Simulation summary

Crystal & System & Theory & Remark & Result \\
\hline
bare β-Si3N4(0001) & O atom (in OH; bonded to H, and to Si of the surface; donating an H bond to N) of reacted H2O (split into OH (on Si) and H (on N)), coverage 0.67 per nm² & PBEsol ΔSCF on r2SCAN+rVV10 geometries & not checked against measurements; the surface is metastable, as it has a lower form; other products may be lower & ΔEB(O 1s) relative to O bound to 2 H in H2O(g) -2.82 eV \\
clean Sc2O3(111) surface of the bixbyite phase & reaction Sc* + Hhfac(g) → Sc(hfac)* + H* (on O) at a top Sc atom (originally bonded to 5 O), 1.67 nm² cell & RPBE//r2SCAN+rVV10 & not checked against measurements; a state may be metastable & ligand-uptake reaction energy -0.81 eV \\
amorphous phase of In-Ga-Zn-O with 3:1:1 cation stoichiometry & nearest metal to an H on metal at an O vacancy holding one H (charge +1) & r2SCAN ΔSCF & not checked against measurements; a learned potential made the glass & 1σ spread of the Ga 2p core-level binding-energy shift over 4 sites where that atom is Ga 0.24 eV \\
InGaZnO4 in a low-density amorphous state at 5.53 g/cm³ & O atom (neighbours Ga at 1.84 Å (which has 3 O), Zn at 2.07 Å (4 O), Zn at 2.12 Å (4 O), In at 2.18 Å (6 O); 2.47 Å from the defect) at an O vacancy (charge +1; the missing O was bonded to 2 In, 1 Ga and 1 Zn; nearest metals Ga at 1.7 Å, Zn at 2.0 Å, In at 2.5 Å, In at 2.9 Å and Ga at 3.2 Å) & LAK on r2SCAN geometries & a learned potential made the glass; this form is never the stable one in HSE06 & s-orbital spin population in the atom's PAW sphere 0.005 electrons; p-electron spin moment of the atom within its PAW sphere 0.057 electrons \\